Ni2AuIn3 (space group Cmmm) was studied in PET-OMat-S (machine-learned potential), where its formation enthalpy equals -0.2 eV atom⁻¹.

Within PBE+D3(BJ), AgAu3S2 (space group C2/m) (remark: doubtful: it includes the strain energy of another functional's geometry) is found to have a formation enthalpy of 0.1 eV atom⁻¹.

Within PBE, B4Ni8Zn5 (space group Cmmm, #65) is found to have a formation enthalpy of -0.2 eV atom⁻¹.

Within r2SCAN, OsPt2 (space group Immm) (remark: doubtful: it includes the strain energy of another functional's geometry) is found to have a formation enthalpy of 0.2 eV atom⁻¹.

Ge2S5Sc2 (space group P-3m1, #164) was studied in rev-vdW-DF2, where its formation enthalpy equals -1.3 eV atom⁻¹.

Within SevenNet-0 (machine-learned potential), N5TiZr4 (space group Immm, #71) is found to have a formation enthalpy of -1.7 eV atom⁻¹.

InO6TlZr2 (space group Amm2, #38) was studied in PBE (remark: doubtful: it includes the strain energy of another functional's geometry), where its formation enthalpy equals -2.3 eV atom⁻¹.

Within MACE-MPA-0 (machine-learned potential), Mo7Ta (space group C2/m, #12) is found to have a formation enthalpy of -0.1 eV atom⁻¹.

Within vdW-DF-cx, CoFe2Ni (space group R-3m, #166) (remark: doubtful: it includes the strain energy of another functional's geometry) is found to have a formation enthalpy of 0.0 eV atom⁻¹.

MgO was studied in PBEsol, where its formation enthalpy equals -2.8 eV atom⁻¹. Experiment gives it a formation enthalpy of -601.7 kJ/mol, or -3.1181 eV/atom (298.15 K, coarse-grained).

Within PBE, Ga2NP (space group P3m1) is found to have a formation enthalpy of -0.2 eV atom⁻¹.

Within RPBE, BiKO6Sn2 (space group Pmm2, #25) (remark: doubtful: it includes the strain energy of another functional's geometry) is found to have a formation enthalpy of -1.3 eV atom⁻¹.

Within PET-MAD-S 1.6 (machine-learned potential), an atomically thin sheet of MoRe2S5Se is found to have a formation enthalpy of -0.6 eV atom⁻¹.

B2N5Sc2Y (space group Immm, #71) was studied in rev-vdW-DF2 (remark: doubtful: it includes the strain energy of another functional's geometry), where its formation enthalpy equals -0.6 eV atom⁻¹.

Within MACE-MPA-0 (machine-learned potential), CaTiCd4Sb4 (space group P2/m) is found to have a formation enthalpy of -0.2 eV atom⁻¹.

Within r2SCAN, HfW2VO8 (space group P-4m2) is found to have a formation enthalpy of -2.6 eV atom⁻¹.

GaIn3SSe3 (space group P3m1, #156) was studied in r2SCAN+rVV10, where its formation enthalpy equals -0.7 eV atom⁻¹.

BaAu4P2 (space group R-3m) was studied in PET-OMAD-S (machine-learned potential), where its formation enthalpy equals -0.3 eV atom⁻¹.

AlInN2 (space group R3m, #160) was studied in WC, where its formation enthalpy equals -0.8 eV atom⁻¹.

Ga4P2AsSb (space group Cm) was studied in LDA, where its formation enthalpy equals -0.3 eV atom⁻¹.

AuBi2Mg4Sb3 (space group Pm, #6) was studied in PBE, where its formation enthalpy equals -0.1 eV atom⁻¹.

Within PET-OMAD-S (machine-learned potential), N2TaV (space group Pmm2, #25) is found to have a formation enthalpy of -1.3 eV atom⁻¹.

Ge3N8Sn3 (space group R3, #146) was studied in vdW-DF-cx (remark: doubtful: it includes the strain energy of another functional's geometry), where its formation enthalpy equals 0.0 eV atom⁻¹.

Ti2W3 (space group Fmmm, #69) was studied in PET-OMAD-S (machine-learned potential), where its formation enthalpy equals 0.0 eV atom⁻¹.